## (101) surface of α-cristobalite SiO2 with a single-silanol density of 4.9 nm⁻², O atom (in C9H17N2O3Zr; bonded to H and O; accepting an H bond from O, donating an H bond to O) of the adsorbed product of the step O-Zr(C5H5)(NMe2)2* + O3 → O-Zr(C5H5)(NMe2)(NMeCH2-OOOH)* (earlier: ZrCp(NMe2)3 binds at O-H and loses NMe2 as HNMe2), adsorbed at an areal density of 0.61/nm²
PBEsol ΔSCF on r2SCAN+rVV10 geometries results
remark: its lab check passed, but had no case like this; the product may have lower forms; less sure, as electrons probably drifted into a level that the hole pulls down
binding energy Eb of the oxygen 1s level with respect to the vacuum level of the surface without adsorbates (calibrated to one measured line): 539.10 eV
O 1s BE shift from the substrate signal: 1.16 eV